{"compound": "MgRh", "system": "film with its surfaces parallel to the (110) planes, about 11 Å thick, with Ir for the outermost Rh", "method": "GGA-PBEsol", "DOS within ~0.2 eV of EF [states/eV per atom]": 0.962}
{"compound": "CrWB2", "space_group": "Amm2", "method": "GGA-PBE", "DOS within ~0.2 eV of EF [states/eV per atom]": 0.584, "average Fermi velocity [10⁵ m/s]": 4.052}
{"compound": "FeNiB", "space_group": "Ima2, No. 46", "method": "r²SCAN", "DOS within ~0.2 eV of EF [states/eV per atom]": 0.529, "spin polarization around the Fermi energy [%]": -58.37, "maximum spin magnetic moment on a single atom [μ_B]": 2.369}
{"compound": "TiNbGe2Si2", "space_group": "C2", "method": "GGA-PBEsol", "DOS within ~0.2 eV of EF [states/eV per atom]": 0.292}
{"compound": "In", "system": "film with its surfaces parallel to the (111) planes, about 10 Å thick, with Sr for the outermost In", "method": "GGA-PBE", "remark": "doubtful", "DOS within ~0.2 eV of EF [states/eV per atom]": 0.822}
{"compound": "1T-PtSe2", "space_group": "P-3m1, No. 164", "system": "2D form, 3 layers", "method": "LDA", "remark": "doubtful", "DOS within ~0.2 eV of EF [states/eV per atom]": 0.194}
{"compound": "PdNiSi2 (100)", "space_group": "Pmn21, No. 31", "system": "11.9 Å film", "method": "GGA-PBE", "DOS within ~0.2 eV of EF [states/eV per atom]": 0.396}
{"compound": "hexagonal WN (11-20)", "space_group": "P-6m2, No. 187", "system": "7.1 Å film", "method": "GGA-PBE", "DOS within ~0.2 eV of EF [states/eV per atom]": 0.625}
{"compound": "PtAu (11-20)", "space_group": "P-6m2, No. 187", "system": "8.3 Å film", "method": "GGA-PBEsol", "remark": "doubtful", "DOS within ~0.2 eV of EF [states/eV per atom]": 0.820}
{"compound": "HfZr2N3", "space_group": "P-3m1, No. 164", "method": "GGA-PBEsol", "DOS within ~0.2 eV of EF [states/eV per atom]": 0.313, "Hill-averaged shear modulus GH [GPa]": 165.2, "aggregate Young's modulus Y (VRH) [GPa]": 413.0, "elastic tensor component C11 [GPa]": 484.0, "elastic tensor component C12 [GPa]": 151.5, "elastic tensor component C13 [GPa]": 190.8}
{"compound": "Zr2Ni", "space_group": "I4/mcm, No. 140", "method": "GGA-PBEsol", "DOS within ~0.2 eV of EF [states/eV per atom]": 1.026}
{"compound": "AuS", "system": "film with its surfaces parallel to the (10-10) planes, about 10 Å thick", "method": "revPBE", "DOS within ~0.2 eV of EF [states/eV per atom]": 0.712}